{"formula": "wurtzite CdSe", "sg": "P63mc", "case": "+0.75% biaxial strain in the (0001) plane", "xc": "Stillinger-Weber (force field)", "strain energy [meV per atom]": 1.080, "direction-averaged in-plane stress σip (positive for tension) [GPa]": 0.829}
{"formula": "Ti3V2N5", "sg": "R-3m", "case": "+3% uniaxial strain along [0001], other dimensions held", "xc": "GFN1-xTB (tight binding)", "strain energy [meV per atom]": 8.090, "tension-positive uniaxial stress [GPa]": 8.313}
{"formula": "Ti2TaVS8", "sg": "Cmm2", "case": "+1.5% biaxial strain in the (100) plane", "xc": "MACE-MPA-0 (machine-learned potential)", "strain energy [meV per atom]": 4.419, "direction-averaged in-plane stress σip (positive for tension) [GPa]": 2.344}
{"formula": "Li-Rh compound LiRh3", "sg": "Imm2", "case": "+1.6% equibiaxial strain in (100)", "xc": "GGA-PBE", "remark": "doubtful", "strain energy [meV per atom]": 7.191}
{"formula": "molybdenum indium telluride (Mo3InTe3)", "sg": "P63/m", "case": "-0.5% equibiaxial strain in (11-20)", "xc": "GGA-PBEsol", "strain energy [meV per atom]": 0.565, "direction-averaged in-plane stress σip (positive for tension) [GPa]": -0.674}
{"formula": "GeScSbSe2Te2", "sg": "I-4m2", "case": "+2.4% uniaxial strain parallel to [001]", "xc": "SevenNet-0 (machine-learned potential)", "strain energy [meV per atom]": 3.777, "tension-positive uniaxial stress [GPa]": 1.680}
{"formula": "tin lead germanide (SnPbGe2)", "sg": "Pmn21", "case": "(001) biaxial strain, ε∥ = -3%, ε⊥ = 0", "xc": "PET-OMat-S (machine-learned potential)", "strain energy [meV per atom]": 17.21, "direction-averaged in-plane stress σip (positive for tension) [GPa]": -3.127}
{"formula": "L10 CuNi", "sg": "P4/mmm", "case": "+3% uniaxial strain along [100]", "xc": "MEAM (force field)", "strain energy [meV per atom]": 5.381, "tension-positive uniaxial stress [GPa]": 4.770}
{"formula": "Cr2Te3", "sg": "P-31c", "case": "+1% biaxial strain in the (0001) plane", "xc": "CHGNet 0.3.0 (machine-learned potential)", "strain energy [meV per atom]": 0.452, "direction-averaged in-plane stress σip (positive for tension) [GPa]": 0.281}
{"formula": "zirconium titanium oxide (ZrTiO4)", "sg": "Cm", "case": "+2.4% equibiaxial strain in (010)", "xc": "GGA-PBEsol", "strain energy [meV per atom]": 13.51, "direction-averaged in-plane stress σip (positive for tension) [GPa]": 6.549}
{"formula": "Ag5FCl4", "sg": "I4/mmm", "case": "+3% equibiaxial strain in (100)", "xc": "GFN1-xTB (tight binding)", "strain energy [meV per atom]": 8.199, "direction-averaged in-plane stress σip (positive for tension) [GPa]": 1.962}
{"formula": "lithium lanthanum ruthenium oxide (LiLa2RuO6)", "sg": "P21/c", "case": "+1.5% uniaxial strain parallel to [010]", "xc": "MACE-MPA-0 (machine-learned potential)", "remark": "not the ground state", "strain energy [meV per atom]": 0.594, "tension-positive uniaxial stress [GPa]": 1.009}
{"formula": "Ge2Sc2Te5", "sg": "P-3m1", "case": "-1% equibiaxial strain in (0001)", "xc": "DFT-LDA", "strain energy [meV per atom]": 1.670, "direction-averaged in-plane stress σip (positive for tension) [GPa]": -0.968}
{"formula": "Pb4SSe2Te", "sg": "Cm", "case": "+0.75% equibiaxial strain in (100)", "xc": "MACE-MPA-0 (machine-learned potential)", "strain energy [meV per atom]": 0.598, "direction-averaged in-plane stress σip (positive for tension) [GPa]": 0.409}
{"formula": "GaAlN2", "sg": "P3m1", "case": "-1% biaxial strain in the (0001) plane", "xc": "PBEsol+D3(BJ)", "remark": "doubtful: it includes the strain energy of another functional's geometry", "strain energy [meV per atom]": 10.51}
{"formula": "rock-salt HfC", "sg": "Fm-3m", "case": "-1.5% biaxial strain in the (110) plane", "xc": "MACE-MPA-0 (machine-learned potential)", "strain energy [meV per atom]": 11.54, "direction-averaged in-plane stress σip (positive for tension) [GPa]": -10.02}
{"formula": "W-Mo compound WMo2", "sg": "P-3m1", "case": "-1% equibiaxial strain in (0001)", "xc": "SCAN", "remark": "doubtful", "strain energy [meV per atom]": 4.907}
{"formula": "Fe-Co-Ni compound Fe7Co4Ni3", "sg": "P4/mmm", "case": "-2.25% uniaxial strain parallel to [001]", "xc": "EAM (force field)", "strain energy [meV per atom]": 0.889, "tension-positive uniaxial stress [GPa]": -1.099}
{"formula": "YGaN2", "sg": "P3m1", "case": "+2.4% biaxial strain in the (0001) plane", "xc": "GGA-PBE", "remark": "doubtful: it includes the strain energy of another functional's geometry", "strain energy [meV per atom]": 0.879}
{"formula": "β-PbF2", "case": "(001) biaxial strain, ε∥ = +2.4%, ε⊥ = 0", "xc": "GGA-PBE", "strain energy [meV per atom]": 8.579, "direction-averaged in-plane stress σip (positive for tension) [GPa]": 3.297}
{"formula": "half-Heusler YNiBi", "sg": "F-43m", "case": "-1.5% equibiaxial strain in (001)", "xc": "GGA-PBEsol", "strain energy [meV per atom]": 6.811, "direction-averaged in-plane stress σip (positive for tension) [GPa]": -3.343}
{"formula": "tungsten molybdenum selenide (WMoSe4)", "sg": "P-6m2", "case": "uniaxial [0001] strain of -2.25%, laterally clamped", "xc": "DFT-LDA", "strain energy [meV per atom]": 2.357, "tension-positive uniaxial stress [GPa]": -1.576}
{"formula": "W-Rh compound WRh3", "sg": "P63/mmc", "case": "+1% equibiaxial strain in (0001)", "xc": "SevenNet-l3i5 (machine-learned potential)", "strain energy [meV per atom]": 3.771, "direction-averaged in-plane stress σip (positive for tension) [GPa]": 4.046}
{"formula": "gallium aluminum arsenide (GaAl3As4)", "sg": "Amm2", "case": "-3% uniaxial strain parallel to [100]", "xc": "GFN1-xTB (tight binding)", "strain energy [meV per atom]": 5.329, "tension-positive uniaxial stress [GPa]": -2.639}
{"formula": "hafnium titanium nitride (HfTi5N6)", "sg": "P2/m", "case": "-1.2% equibiaxial strain in (001)", "xc": "GFN1-xTB (tight binding)", "strain energy [meV per atom]": 3.020, "direction-averaged in-plane stress σip (positive for tension) [GPa]": -5.018}
{"formula": "epsilon-FeSi", "sg": "P213", "case": "-2% biaxial strain in the (111) plane", "xc": "r²SCAN+rVV10", "strain energy [meV per atom]": 15.62, "direction-averaged in-plane stress σip (positive for tension) [GPa]": -12.04}
{"formula": "lanthanum lutetium oxide (LaLuO3)", "sg": "C2/m", "case": "+2% uniaxial strain parallel to [100]", "xc": "MACE-MPA-0+D3(BJ) (machine-learned potential)", "strain energy [meV per atom]": 1.970, "tension-positive uniaxial stress [GPa]": 2.104}
{"formula": "vanadium ruthenium oxide (VRuO4)", "sg": "Cmmm", "case": "-2.4% uniaxial strain parallel to [001]", "xc": "CHGNet 0.3.0 (machine-learned potential)", "remark": "doubtful: it relaxed to a cell whose proportions differ from the given one's by over 8%", "strain energy [meV per atom]": 2.167, "tension-positive uniaxial stress [GPa]": -1.891}
{"formula": "Ge9C", "sg": "Cm", "case": "(010) biaxial strain, ε∥ = +3%, ε⊥ = 0", "xc": "GGA-PBEsol", "remark": "doubtful", "strain energy [meV per atom]": 20.84}
{"formula": "Ru4Ge3Si", "sg": "R3", "case": "(11-20) biaxial strain, ε∥ = +2%, ε⊥ = 0", "xc": "GGA-PBE", "strain energy [meV per atom]": 13.31, "direction-averaged in-plane stress σip (positive for tension) [GPa]": 7.585}
{"formula": "zinc blende HgSe", "case": "+4.5% equibiaxial strain in (001)", "xc": "MACE-MPA-0 (machine-learned potential)", "strain energy [meV per atom]": 12.15, "direction-averaged in-plane stress σip (positive for tension) [GPa]": 1.392}
{"formula": "aluminum magnesium zinc oxide (Al4MgZnO8)", "sg": "F-43m", "case": "+1% equibiaxial strain in (111)", "xc": "SevenNet-l3i5 (machine-learned potential)", "strain energy [meV per atom]": 2.432, "direction-averaged in-plane stress σip (positive for tension) [GPa]": 3.934}